crystal; symmetry; system; functional; remark; harmonic average of the effective mass of holes over crystal directions [mₑ]
1T-HfSe2; -; -; DFT-LDA; -; 0.230
C8H6Te2; P2_1/c, monoclinic; P = 1 GPa; r2SCAN+D3(BJ); -; 0.912
Rb2MoOCl5; I4mm, tetragonal; -1% (110) biaxial strain; r²SCAN; doubtful; 2.363
C6Cl4S4; P2_1/c, monoclinic; -; vdW-DF-cx; -; 3.170